crystal, space group, system, method, calculated largest eigenvalue gap in the neighborhood of the Fermi level [eV], calculated HOMO-LUMO gap [eV]
AuLiP₂, C2/m, "Hg-for-Au substitution (Hg_Au), 1-in-12 replacement", HSE, 0.643, 0.000